Computed values

Zn4Hg3CdS8 (space group P3m1), Ga_{Zn} center (site 2 of 4), 1-in-12 replacement | LDA (remark: doubtful: it includes the strain energy of another functional's geometry) | substitution energy 1.14 eV
SnGeSi2O8 (space group P-4), N_{O} center (next to 1 Si), 1-in-16 replacement | r²SCAN | net spin moment of the cell 1 μB | largest spin moment on one atom 0.653 μB
Zr2Ge (space group P4/nmm) | GGA-PBEsol | volume 19.5 Å³ per atom
Ti2Au (space group I4/mmm), (001) surface, 5.6 Å film | vdW-DF-cx | density of states within about 0.2 eV of the Fermi level 2.458 states/eV per atom
Sr3SiCl2(010) surface (space group Immm), slab thickness = 13.2 Å | GGA-PBEsol | surface energy 0.22 J/m²
Ag3RbBr6 (space group P1) | LAK | theoretical widest gap near the Fermi level 2.462 eV | theoretical gap between filled and empty levels 0.073 eV
PbCs2O2 (space group P-1), K_{Cs} center (site 3 of 4), 1-in-16 replacement | PBE0 | theoretical widest gap near the Fermi level 3.395 eV | theoretical gap between filled and empty levels 3.395 eV
In3NPSb (space group Cm), neutral Va_{Sb} center (site 2 of 2), 36-atom supercell, referenced to the pure elements | GGA-PBEsol | defect formation energy 0.50 eV
AgAl7 (space group R-3m) | GGA-PBEsol | elastic constant C33 133.2 GPa | elastic constant C44 38.80 GPa | Poisson's ratio (Hill average) 0.333 | longitudinal speed of sound in a polycrystal 5.913 km/s | transverse speed of sound in a polycrystal 2.958 km/s | elastic Debye temperature 390.5 K
CdBa2P2 (space group Ibam) | PET-OMat-S (machine-learned potential) | volume 31.4 Å³ per atom
Au3Zr2Mg, (101) thin film, ~12 Å slab cut parallel to {301} of the tetragonal parent structure, with Ag occupying the outermost Au sites | optPBE-vdW | work function 4.01 eV
Al5Ni2Ti, (100) thin film, thickness t ≈ 8 Å (ordered-cell indices), Si substitution at the outermost Al sites | r²SCAN | work function 4.83 eV
Li8SrCaBi4 (space group P2/m) | LDA | hole mass (harmonic mean over directions) 0.168 m_e
AuIrV6 (space group Pm-3), neutral B_{i} center, simulation box of 32 atoms | r²SCAN+SOC | density of states within about 0.4 eV of the Fermi level 0.971 states/eV per atom
AgPt4 (space group I4/m) | PET-OMAD-S (machine-learned potential) | volume 15.3 Å³ per atom
TaWCN (space group P-6m2), (11-20) surface, 4.4 Å film | r²SCAN+SOC | density of states within about 0.2 eV of the Fermi level 0.669 states/eV per atom
AgAu2(100) surface (space group Cmcm), slab thickness = 8.2 Å | r²SCAN | mean distance to the nearest neighbour 2.845 Å | distance between the film's outermost nuclei 6.215 Å | shortest distance between two atoms 2.829 Å
CuFrCl3 (space group C2/c), neutral Va_{Cu} center, 30-atom supercell, referenced to the pure elements | r²SCAN+D3(BJ) | defect formation energy 2.43 eV
Sc6Sb5Se(010) surface (space group C2/m), slab thickness = 12.2 Å | SOGGA | work function 4.13 eV
Zr2Hf3C3N2 (space group Cm), H_{C} center (site 1 of 3), 1-in-9 replacement | PET-OMat-S (machine-learned potential) | substitution energy 1.46 eV
Ti6NO2 (space group P-31m) | r²SCAN+D3(BJ) | volume 11.9 Å³ per atom
Cr2AgS4 (space group I41/amd), neutral He interstitial, 28-atom cell | r²SCAN (remark: doubtful: the cell's symmetry or starting geometry may have kept it from a lower structure) | largest spin moment on one atom 2.900 μB
CuAsO2 (space group P-1) | r²SCAN+D3(BJ) | lowest optical phonon at the zone centre (negative if imaginary) 68.40 cm⁻¹
Au4Ba3 (space group Immm) | MACE-MPA-0 (machine-learned potential) | energy of formation -0.73 eV per atom